First-principles data

Formula & Symmetry & Case & Theory & Remark & Result \\
\hline
CrSb$_2$ (chromium diantimonide) & Pnnm & (0 0 1) face, film thickness 7.8 Å & PBEsol & not the ground state & DOS near E$_F$ (about ±0.2 eV) 0.669 states/eV per atom; spin polarisation in the vicinity of the Fermi level 31.77 %; maximum local spin moment 3.418 Bohr magnetons \\
zinc-blende Si$_{0.5}$Ge$_{0.5}$ & - & (1 1 0) face, slab thickness 5.9 Å, H-passivated & PW91 & - & E$_{vac}$ − E$_{VBM}$ 4.80 eV \\